K₃GdF₆ (space group P2₁/c)
functional: HSEsol
calculated Eg^dir: 8.27 eV